Simulation summary

Within DFT-r2SCAN, interstitial B in monoclinic HfO2 (P21/c) (net spin 1 μB at charge -2 and 0 μB at charge -3, in a metastable form at charge -2) (remark: one charge is never the lowest (negative U); the host also self-traps holes; such energies were too low in their lab check) is found to have a vertical optical emission energy, defect to valence band, charge -3 before capture of 2.88 eV.